First-principles data

diamond cubic Si (space group Fd$\bar{3}$m), point defect B$_{i}$, charge +1, defect conc. 1E20 cm-3, w/o free-carrier scattering
functional: HSE06 (partly with r2SCAN force constants) + T-matrix and Boltzmann transport
remark: the same calculation in r2SCAN missed its lab check on dopants that give free carriers; from a small supercell, whose images affect the defect strongly
mean phonon-defect scattering rate from the force-constant change alone (1 THz): 0.013 ns⁻¹
mean phonon-defect scattering rate from the force-constant change alone (1.5 THz): 0.086 ns⁻¹
mean phonon-defect scattering rate from the force-constant change alone (2 THz): 0.35 ns⁻¹
mean phonon-defect scattering rate from the force-constant change alone (3 THz): 4.3 ns⁻¹
mean phonon-defect scattering rate from the force-constant change alone (4 THz): 44 ns⁻¹
mean phonon-defect scattering rate from the force-constant change alone (6 THz): 140 ns⁻¹

non-crystalline HfO$_2$ with 6.7 surface OH groups per square nanometer, reaction [C4H9S]* + Hf(OtBu)4 → OtBu* + [C4H9S]Hf(OtBu)3 (Hf(OtBu)4 = tetrakis(tert-butoxo)hafnium) at a full inhibitor layer of butanethiol (bound by BuSH + OH* → C4H9S* + H2O; 3.3 per nm²), 1.19 nm² periodic slab model
functional: rev-vdW-DF2//r2SCAN+rVV10
remark: not checked against measurements; crowded by its periodic images; from a constrained structure, not a true saddle; one patch of a glass that a learned potential made
activation barrier (from the adsorbed state): 2.13 eV